Simulation summary

* BaYAgSe$_3$ [Cmcm, No. 63], Tb at the Y position, Δμ at the growth limit of lowest defect ΔH$_f$: r²SCAN+rVV10 with HSE06 band edges E$_{form}$ at the VBM (q = 0) 0.05 eV
* RbDyS2 [R-3m], Ba on Rb's site: r²SCAN+rVV10 with HSE06 band edges (remark: 4f levels left out) (0/1+) thermodynamic transition level above the valence band edge 3.13 eV, (0/1+) thermodynamic transition level below the conduction band edge 0.06 eV